Relaxed structures from a DFT study of these cases:
- an O vacancy with added F near the interface of orthorhombic Hf0.5Zr0.5O2(100) on amorphous SiO2
- an O vacancy near the interface of orthorhombic Hf0.5Zr0.5O2(100) on amorphous SiO2

They can include metastable forms and reference structures, such as a clean host or a free molecule. Learned potentials proposed many of the starting structures, and made any amorphous part.

A periodic cell (FHf25O173Si37Zr25, net moment 1 μB), relaxed in HSE06:
261
Lattice="11.3069 0 0 0.0483 11.343 0 0 0 25.8547" pbc="T T T"
O 9.724 7.963 -0.001
O 11.241 10.23 0.033
O 2.91 5.979 0.139
O 6.779 1.051 0.171
O 4.987 7.631 0.216
O 7.301 8.828 0.23
O 9.348 1.887 0.291
O 0.383 6.765 0.294
O 4.923 4.115 0.397
O 2.49 10.905 0.357
Zr 2.445 1.816 0.934
Hf 1.127 4.959 0.944
Zr 9.15 4.114 0.953
Hf 3.594 9.276 1.04
Zr 11.33 8.571 1.186
Zr 4.679 5.825 1.281
Zr 6.869 10.669 1.266
Hf 10.499 0.585 1.423
Hf 5.944 2.771 1.361
Hf 8.259 7.382 1.384
O 8.826 10.733 1.732
O 4.273 1.599 1.763
O 10.946 3.703 1.837
O 6.623 6.188 1.854
O 1.895 8.443 1.87
O 0.968 1.076 2.436
O 7.723 3.313 2.428
O 2.05 3.391 2.429
O 5.353 10.075 2.387
O 9.938 7.917 2.544
O 3.237 5.573 2.64
O 8.92 5.601 2.576
O 4.19 7.905 2.643
O 6.507 1.009 2.735
O 11.065 10.215 2.674
O 0.741 6.145 2.914
O 7.521 8.687 2.935
O 5.327 4.035 2.989
O 3.052 10.73 3.008
O 9.833 1.615 3.088
Zr 4.625 0.495 3.597
Zr 0.293 2.835 3.602
Zr 7.092 5.108 3.641
Zr 2.46 7.315 3.6
Zr 9.304 9.682 3.707
Hf 5.688 8.582 3.946
Hf 7.987 1.803 4.006
Hf 3.464 4.068 4.004
Hf 10.345 6.291 4.003
Hf 1.296 10.868 3.962
O 3.554 1.983 4.444
O 10.392 4.239 4.505
O 5.874 6.53 4.456
O 1.302 8.786 4.488
O 8.152 11.096 4.514
O 0.557 1.269 5.002
O 7.341 3.553 5.043
O 9.619 8.085 5.037
O 5.112 10.336 5.009
O 2.796 5.808 5.103
O 1.729 3.538 5.226
O 8.518 5.818 5.203
O 3.994 8.071 5.247
O 6.244 1.286 5.325
O 10.765 10.365 5.254
O 7.019 8.82 5.642
O 9.224 2.025 5.729
O 4.733 4.262 5.689
O 0.234 6.527 5.697
O 2.527 11.086 5.687
Zr 2.353 1.785 6.266
Zr 9.152 4.078 6.278
Zr 4.613 6.337 6.265
Zr 0.128 8.621 6.254
Zr 6.9 10.882 6.269
Hf 10.412 0.625 6.581
Hf 5.9 2.876 6.642
Hf 1.406 5.13 6.647
Hf 8.171 7.426 6.571
Hf 3.694 9.673 6.595
O 10.985 3.99 7.149
O 6.471 6.248 7.085
O 1.967 8.568 7.121
O 4.174 1.755 7.168
O 8.723 10.843 7.162
O 0.867 1.134 7.558
O 9.942 7.961 7.622
O 5.45 10.235 7.631
O 7.668 3.439 7.692
O 3.188 5.663 7.675
O 8.823 5.696 7.82
O 4.313 7.982 7.847
O 11.086 10.222 7.809
O 6.562 1.161 7.957
O 2.01 3.41 7.954
O 0.804 6.287 8.32
O 7.572 8.578 8.297
O 3.114 10.831 8.342
O 9.818 1.77 8.385
O 5.287 3.976 8.389
Zr 4.781 0.644 8.943
Zr 0.205 2.883 8.93
Zr 6.983 5.234 8.875
Zr 2.55 7.43 8.871
Zr 9.281 9.739 8.859
Hf 1.273 10.836 9.131
Hf 10.265 6.421 9.165
Hf 7.98 1.931 9.315
Hf 3.476 4.039 9.343
Hf 5.751 8.708 9.261
O 5.751 6.616 9.658
O 1.283 8.786 9.653
O 10.376 4.367 9.802
O 3.571 1.982 9.944
O 8.381 11.293 9.956
O 0.702 1.236 10.055
O 9.668 8.165 10.212
O 5.2 10.465 10.223
O 2.773 5.829 10.254
O 10.78 10.383 10.341
O 7.353 3.72 10.363
O 8.458 5.996 10.369
O 3.943 8.192 10.519
O 6.245 1.442 10.583
O 1.681 3.552 10.726
O 7.073 8.987 10.903
O 4.722 4.312 11.013
O 0.066 6.551 11.013
O 9.196 2.232 11.107
O 2.363 10.895 11.122
Zr 4.505 6.396 11.429
Zr 0.179 8.673 11.435
Zr 2.22 1.599 11.511
Zr 9.078 4.319 11.465
Hf 9.989 0.41 11.62
Zr 6.763 10.981 11.663
Hf 8.286 7.595 11.803
Hf 1.279 5.277 11.91
Hf 6.026 3.077 12.036
O 6.439 6.417 12.119
O 1.87 8.251 12.273
Hf 3.413 9.504 12.262
O 0.28 1.508 12.516
O 10.839 4.04 12.53
O 8.478 11.118 12.57
O 3.088 5.818 12.85
O 3.587 1.302 12.92
O 9.932 8.223 12.863
O 10.992 10.366 12.921
O 8.835 5.875 12.961
O 5.133 10.531 13.041
O 6.186 1.331 13.114
O 7.593 3.848 13.149
O 4.678 7.794 13.137
Si 0.134 2.832 13.401
F 4.934 3.652 13.527
Si 6.164 7.282 13.53
O 7.325 8.351 13.483
O 1.703 3.312 13.556
Si 4.832 0.667 13.736
O 0.895 5.928 13.812
Si 10.371 9.317 14.004
Si 7.872 5.193 14.095
O 2.716 9.973 14.091
Si 2.393 6.211 14.318
O 6.556 6.069 14.57
O 10.668 2.464 14.741
O 0.356 8.759 14.783
O 2.653 7.568 15.122
Si 1.926 9.021 15.109
O 9.246 9.615 15.131
Si 2.031 3.691 15.195
O 2.927 5.022 15.306
O 4.752 0.829 15.353
O 8.72 4.986 15.45
O 2.707 2.341 15.726
O 0.222 0.247 15.959
Si 10.817 1.671 16.147
Si 4.097 1.906 16.39
O 9.51 7.352 16.413
O 4.972 3.265 16.563
Si 9.239 8.94 16.621
O 1.838 9.624 16.63
O 9.316 1.446 16.665
Si 9.387 5.777 16.704
O 10.771 5.018 17.064
Si 0.56 10.48 17.125
O 0.331 2.583 17.21
O 7.418 3.105 17.3
O 7.824 9.148 17.439
O 10.502 9.616 17.397
Si 5.981 3.663 17.751
O 3.798 1.356 17.895
Si 8.56 2.161 17.895
Si 10.98 3.778 18.094
O 6.061 5.235 18.15
O 8.592 5.583 18.079
O 0.903 11.301 18.48
O 9.63 3.092 18.691
O 7.926 0.997 18.795
Si 7.095 8.912 18.902
Si 7.324 5.829 19.011
O 5.554 2.841 19.07
O 5.474 9.03 19.17
O 0.608 4.251 19.302
O 7.355 7.392 19.337
Si 4.321 1.847 19.358
O 1.212 6.841 19.645
O 7.785 9.956 19.921
Si 0.311 10.92 19.937
Si 8.434 0.059 20.003
O 0.547 9.342 20.046
O 10.063 11.252 19.956
O 4.84 0.566 20.165
Si 1.12 5.372 20.327
O 3.073 8.626 20.34
O 3.31 2.616 20.384
O 7.447 5.032 20.403
Si 1.525 8.176 20.518
Si 4.672 8.744 20.576
O 2.601 5.04 20.839
O 0.945 0.386 21.141
O 5.047 4.374 21.23
O 5.204 7.416 21.338
O 8.072 0.811 21.359
Si 3.543 3.88 21.405
Si 4.707 0.135 21.721
Si 6.567 4.583 21.68
O 0.187 5.463 21.652
O 4.987 9.895 21.672
O 1.063 7.89 22.046
O 7.174 3.196 22.22
O 3.262 0.444 22.31
Si 1.688 0.621 22.541
Si 7.257 1.612 22.459
O 5.793 0.945 22.603
O 6.527 5.742 22.816
Si 0.471 6.577 22.806
Si 5.493 6.993 22.877
O 3.314 3.655 22.998
O 1.368 2.089 23.145
O 4.125 6.65 23.646
O 10.429 6.732 23.673
O 6.199 8.194 23.73
O 1.276 10.881 23.665
O 8.127 1.421 23.808
O 1.648 6.2 23.829
Si 2.482 2.82 24.113
Si 2.859 6.919 24.649
O 3.303 1.715 24.938
O 2.706 8.446 25.15
Si 5.919 8.656 25.236
Si 7.966 1.902 25.308
Si 10.227 6.423 25.266
Si 1.181 11.069 25.251
O 1.875 3.553 25.481
O 10.715 4.782 25.531
O 5.251 10.081 25.623
O 7.471 3.398 25.665
O 0.62 1.188 25.771
O 8.679 5.88 25.817
